hydroxylated α-cristobalite SiO2(101) with 4.9 single silanols per nm², reaction O-WCl4* + H2O + H2O → O-WCl3(OH)* + HCl + H2O (co-reactant's ligand exchange; following O-H* + WCl5 → O-WCl4* + HCl; the grafted W is bonded to one O and one OH of the surface), 1.63 nm² slab cell | r2SCAN+rVV10 (remark: not checked against measurements) | co-adsorption energy of both molecules before reaction, negative if bound: -2.13 eV | reaction energy from separated reactants to separated products: 0.14 eV | reaction energy at the most stable site found, from separated reactants to separated products: -0.11 eV | energy of the adsorbed products relative to the separated reactants, before desorption: -0.82 eV | combined desorption energy of both gas-phase products: 0.96 eV
Ge(111) with a monolayer of H (one on each outermost Ge atom), etch step (*Ge)GeHF2 + HF(g) + H2O(g) → *GeH + GeHF3(g) + H2O(g) (HF breaking the last Ge-Ge back bond, with H2O as the proton's relay), periodic slab with a lateral area of 1.25 nm² | HSE06-D3(BJ)//r2SCAN+rVV10 (remark: not checked against measurements) | co-adsorption energy of the two reactant molecules (negative if bound): -0.84 eV | reaction energy from separated reactants to separated products: 0.25 eV | reaction energy before product desorption (relative to isolated reactants): -0.17 eV | desorption energy E_des of both gas-phase products: 0.42 eV
β-phase Si3N4 (0001) surface functionalized with NH2 at 6.0 groups/nm² and NH at 6.0 groups/nm², etch step (*N)2(*NH)SiCl + HCl(g) + H2O(g) → (*N)(*NH)SiCl2 + *NH + H2O(g) (HCl breaking the Si-N back bond (to *N), with H2O as the proton's relay), periodic slab with a lateral area of 1.50 nm² | RPBE//r2SCAN+rVV10 (remark: not checked against measurements; a proton is already shared or passed in the adsorbed state) | co-adsorption energy of the two reactant molecules (negative if bound): -0.98 eV